We ran PET-MAD-S 1.6 (machine-learned potential) on In3As2Sb [P2/m] and found that its bulk modulus is 59 GPa.

We ran PET-OMat-S (machine-learned potential) on GaAl2P2Sb [Imm2, orthorhombic] (cell parameters taken from GaAl2P2As) and found that its Hill shear modulus is 35.35 GPa and its Young's modulus (Voigt–Reuss–Hill average) is 94.20 GPa.

When ordered Cd0.5Zn0.5S [R3m, rhombohedral] is calculated with PBEsol (remark: without LO-TO splitting), the top zone-centre optical mode is 324 cm-1.

When Na8Tl6Co2O9 [P-3, trigonal] is calculated with PBE+U, the formation enthalpy is -1.2 eV atom⁻¹.

We ran PET-OMat-S (machine-learned potential) on CaHfMn4Si4 [C2/m, monoclinic] and found that its wavenumber of the lowest-lying optical phonon at the Brillouin zone centre (negative if imaginary) is 93.28 cm-1.

We ran PBEsol on a two-dimensional (2D) nanosheet of GeSb2SeTe3 (under an in-plane biaxial strain of -1.5%) and found that its calculated direct band gap is 0.545 eV.

We ran HSE06@PBE on GaAl2Sb3 [Imm2] (+2.25% uniaxial strain along [010]) and found that its calculated band gap is 1.3 eV.

When Bi3SbSe3Te3 [Cm] (+2% biaxial strain in the (001) plane) is calculated with MACE-MPA-0 (machine-learned potential), the volume is 34 Å³ per atom.